When GaAlNP [#160] (pressurized to 2 GPa) is calculated with r2SCAN meta-GGA, the lattice constant a is 3.497 angstrom, the c is 17.28 angstrom, the density is 3.857 g/cc, the ⟨d_NN⟩ is 2.024 angstrom, the minimum first-shell coordination distance d_min of N is 1.871 angstrom and the maximum distance from N to its first-shell neighbors is 2.103 angstrom.

When Cr3Si [Fm-3m] (+1.6% uniaxial strain along [001]) is calculated with DFT-LDA (remark: doubtful), the ΔE vs. the undeformed cell is 1.303 meV atom⁻¹ and the axial stress under uniaxial loading (tensile positive) is 2.279 GPa.

We ran DFT (PBEsol) on Al5P2As2Bi [#160] (-1.5% (0001) biaxial strain) and found that its mean density of states in a window of roughly ±0.2 eV centred on E_F is 0.102 states/eV per atom, its ΔE vs. the undeformed cell is 4.496 meV atom⁻¹ and its ⟨σ_∥⟩ (tension positive) is -1.985 GPa.

We ran rVV10 on Ta2TiFe3Co3Si3 [#44] and found that its mean density of states in a window of roughly ±0.4 eV centred on E_F is 0.427 states/eV per atom, its spin polarization ratio near the Fermi energy is 75.84 % and its highest spin magnetic moment among all atomic sites is 0.916 μ_B.

When CrMo3Ru2 [#166] (+1.2% (11-20) biaxial strain) is calculated with MACE-MPA-0 (machine-learned potential), the ΔE vs. the undeformed cell is 4.856 meV atom⁻¹ and the ⟨σ_∥⟩ (tension positive) is 4.399 GPa.

We ran MGGAC on SnPtO4 [#10] (remark: doubtful) and found that its direction-averaged hole mass m_h (harmonic mean) is 4.811 m₀.

When CaPdGa2Ge [#107] is calculated with MACE-MPA-0 (machine-learned potential), the V/N is 20 Å^3/atom.

When NbAuIn2 [#123] (using the NbCuIn2 cell parameters) is calculated with HSE06 hybrid DFT, the mean density of states in a window of roughly ±0.2 eV centred on E_F is 0.203 states/eV per atom and the ⟨v_F⟩ is 7.577 10⁵ m/s.